rhombohedral B4C in R-3m, neutral B vacancy (next to 5 B and 1 C), 30-atom cell by PBEsol → theoretical HOMO-LUMO energy gap ΔEHL 0.000 eV
MnLa2Sb4 in P-4m2, no. 115, neutral vacancy on the Sb sublattice (site 2 of 3), 28-atom cell, from the pure elements by vdW-DF (remark: doubtful: it includes the strain energy of another functional's geometry) → defect formation enthalpy ΔHf 0.9 eV
CoAs in Pnma, neutral Co-on-As antisite, 32-atom cell by PBE → N(E) within ~0.4 eV of EF 0.637 states/eV per atom, DOS spin polarization near EF -8.28 %, net spin magnetisation per cell 5.516 μ_B, largest local spin magnetic moment μ_spin 1.875 μ_B
alpha-copper indium diselenide, (110) surface plane, 6.1 Å film by PBEsol → CBM depth below vacuum 4.6 eV [lab value: CuInSe2 (chalcopyrite, I-42d): electron affinity = 4.58 eV (300 K)]
barium telluride, thin (110)-oriented layer, about 10 Å thick by PBEsol → ionisation energy 4.1 eV
NaCl-type calcium telluride, (001) surface plane, 9.4 Å film by HSE06 → ionisation energy 5.1 eV
ordered Hg0.8Zn0.2S in R3m, no. 160, (11-20) surface plane, 8.3 Å film by PBE → average distance from each atom to its closest neighbor 2.452 Å, z_max − z_min of the slab's atomic positions 6.801 Å, minimum interatomic distance 2.288 Å
ordered Sr1.5Ca0.5ScRuO6 in R3, no. 146 by PBE → net magnetic moment μ 0.3 μ_B/atom